Simulation summary

A (100) slab of WCo3 (t_film ≈ 8 Å, surface ∥ parent {0001}_hex, Ir replacing the outermost Co) was studied in PBEsol+DMFT, where its maximum dynamically screened moment of a d shell in the paramagnetic state equals 0.413 μ_B, its maximum equal-time d-shell moment equals 1.487 μ_B and its mass enhancement m*/m equals 1.372.
A substitutional Pb impurity in bcc Cr (1 of 32 replaced) was studied in DFT-r2SCAN (remark: doubtful: two programs disagree under PBEsol), where its substitution energy E_sub equals 3.28 eV.
Bi on the Se site (site 2 of 2) in ordered Cd0.5Zn0.5Se0.5Te0.5 in I2_12_12_1 (1 of 8 replaced) was studied in DFT-r2SCAN (remark: doubtful), where its substitution energy E_sub equals 2.41 eV.
a ZnGa4As4S(11-20) slab in R3m (film 4.0 angstroms in thickness) was studied in mBEEF (remark: doubtful: it includes the strain energy of another functional's geometry), where its γ_surf equals 0.48 J/m2.
a Ti2Nb2C3(001) slab in C2/m (film 5.3 angstroms in thickness) was studied in DFT-HSE06, where its calculated VBM–CBM gap equals 0.00 eV.
Within DFT-r2SCAN, In substituting for Ga in CuGa4Al in I4/mcm (12.5% In) (remark: doubtful: two programs disagree under PBEsol) is found to have a c-axis lattice parameter of 10.20 angstrom and a relative change in volume per atom of 4.157 %.
In on the Sr site in SrLu2O4 in Cmcm (1 of 4 replaced) was studied in DFT-r2SCAN, where its net μ_spin per cell equals 1 μ_B and its largest local magnetic moment (spin contribution) equals 0.190 μ_B.
Within HSE03, a Mg5Bi(10-10) slab in R32 (film 6.4 angstroms in thickness) (remark: doubtful: it includes the strain energy of another functional's geometry) is found to have a γ_surf of 0.54 J/m2.
Within DFT-r2SCAN, B substituting for Be in BeCdSe2 in I-42d (1 in 8) is found to have a lattice constant a of 5.788 angstrom, a c-axis lattice parameter of 10.58 angstrom, a mean distance between the dopant and its 4 nearest neighbours of 2.104 angstrom and a relative change in volume per atom of -0.487 %.
The (100) surface of Mg2CdZnO4 in I-42m (4.7 Å film) was studied in DFT-r2SCAN, where its electron affinity (EA) equals 5.74 eV.
ZnAs2F12 in P-1 was studied in rVV10 (remark: without LO-TO splitting), where its highest phonon wavenumber at q = 0 (without LO–TO splitting) equals 703 cm⁻¹.
Within DD-RSH-CAM+SOC, Se on the O site in AsOF in P2_1 (x_Se = 8.33%) is found to have a calculated maximum bandgap in the neighbourhood of the Fermi energy of 5.893 eV and a calculated energy of the lowest unoccupied state relative to the highest occupied state of 5.893 eV.